1. Ti<sub>3</sub>InB<sub>4</sub> (Pmmm): PBEsol DOS near E<sub>F</sub> (about ±0.2 eV) 0.413 states/eV per atom, G<sub>VRH</sub> 145.5 GPa, VRH-averaged elastic modulus E 344.2 GPa, VRH Poisson's ratio 0.183, longitudinal sound speed in the polycrystalline material 8.036 km s⁻¹, speed of sound (shear waves, polycrystal) 5.005 km s⁻¹
2. Mo2Pd5Ir (Amm2), +3.38% shear strain between [100] and [001]: PBEsol DOS near E<sub>F</sub> (about ±0.2 eV) 0.780 states/eV per atom, ΔE vs. the undeformed cell 4.138 meV atom⁻¹, shearing stress (τ) 2.716 GPa
3. TaNb3BiN3 (Cm): OFR2 DOS near E<sub>F</sub> (about ±0.2 eV) 0.343 states/eV per atom
4. Zr2Si2TeSe (P4mm), +1% biaxial strain in the (110) plane: PBEsol DOS near E<sub>F</sub> (about ±0.2 eV) 0.100 states/eV per atom, ΔE vs. the undeformed cell 2.500 meV atom⁻¹, half-trace of the in-plane stress tensor (compression negative) 1.995 GPa
5. NbSiP (P4/nmm), applied [001]–[110] shear of +3%: TPSS DOS near E<sub>F</sub> (about ±0.2 eV) 0.200 states/eV per atom, ΔE vs. the undeformed cell 1.807 meV atom⁻¹, shearing stress (τ) 1.723 GPa
6. AlB<sub>3</sub>P<sub>2</sub>Sb<sub>2</sub> (Cmm2): r2SCAN-L DOS near E<sub>F</sub> (about ±0.2 eV) 0.017 states/eV per atom
7. TiCu<sub>3</sub> (Fm-3m): rSCAN DOS near E<sub>F</sub> (about ±0.2 eV) 0.722 states/eV per atom, ⟨v<sub>F</sub>⟩ 3.444 10⁵ m/s
8. VCr<sub>2</sub> (Fd-3m): SCAN+rVV10 DOS near E<sub>F</sub> (about ±0.2 eV) 1.206 states/eV per atom